{"formula": "gas-phase dissociative electron attachment e⁻ + iPrCpH → C8H11 (SMILES C[C](C)C1=CC=CC1) + H⁻", "case": "parent molecule: 1-isopropylcyclopentadiene", "xc": "ωB97M-V//ωB97X-D3(BJ)", "remark": "not checked against measurements", "0 K thermochemical threshold energy [eV]": 2.48}
{"formula": "appearance of H⁺ from gaseous AsH(SiH3) under electron impact (co-products: As(SiH3) + 2 e⁻)", "xc": "B2GP-PLYP-D3(BJ)//ωB97X-D3(BJ)", "remark": "not checked against measurements", "0 K thermochemical threshold energy [eV]": 16.42}
{"formula": "gas-phase dissociative ionization e⁻ + Te(iPr)2 → Te(iPr) + iPr⁺ + 2 e⁻", "xc": "r2SCAN-D4//ωB97X-D3(BJ)", "remark": "not checked against measurements; a structure keeps a stray imaginary mode", "0 K thermochemical threshold energy [eV]": 9.24}
{"formula": "the gas-phase dissociative electron attachment e⁻ + Se(iPr)Cl → SeCl⁻ + iPr", "xc": "ωB97M-V//ωB97X-D3(BJ)", "remark": "not checked against measurements", "0 K thermochemical threshold energy [eV]": 0.13}
{"formula": "gas-phase dissociative ionization e⁻ + CHF=CH → CHF + CH⁺ + 2 e⁻", "case": "parent molecule: 2-fluorovinyl radical", "xc": "CCSD(T)//ωB97X-D3(BJ)", "remark": "not checked against measurements", "0 K thermochemical threshold energy [eV]": 16.86}
{"formula": "dissociative electron attachment to gas-phase CHClI2 yielding I⁻ and CHClI", "xc": "r2SCAN-D4//ωB97X-D3(BJ)", "remark": "not checked against measurements", "0 K thermochemical threshold energy [eV]": -1.31}
{"formula": "the gas-phase dissociative electron attachment e⁻ + RuO3F → RuO2F + O⁻", "xc": "PBE0-D3(BJ)//ωB97X-D3(BJ)", "remark": "not checked against measurements", "0 K thermochemical threshold energy [eV]": 1.83}
{"formula": "appearance of F⁺ from gaseous CHFCl under electron impact (co-products: CHCl + 2 e⁻)", "xc": "r2SCAN-D4//ωB97X-D3(BJ)", "remark": "not checked against measurements; a ground state's spin is unsure", "0 K thermochemical threshold energy [eV]": 22.51}